Calculated properties

| crystal | symmetry | system | method | electron effective mass m* [mₑ] | lab value |
|---|---|---|---|---|---|
| BiSbSe2Te | R3m | - | SCAN | 0.13 | - |
| LiSbTe2 | P-3m1, No. 164 | - | r2SCAN+rVV10 | 0.15 | - |
| 3R-MoSe2 | - | - | PBE+D3(BJ) | 0.57 | MoSe2 (P63/mmc): electron mass = 0.8 m_e (monolayer) |
| GaAl2In2As5 | C2, No. 5 | - | PBEsol | 0.05 | - |
| Pb2Cd3HgSe2Te4 | Cm | - | PBEsol | 0.23 | - |
| CrSiTe3 | R-3, No. 148 | 2D form, 2-layer stack | rev-vdW-DF2 | 0.66 | - |
| NbSbO5 | Cmc21 | - | PBEsol | 1.49 | - |
| InAl3Sc2N6 | Cm, No. 8 | - | vdW-DF-cx | 0.55 | - |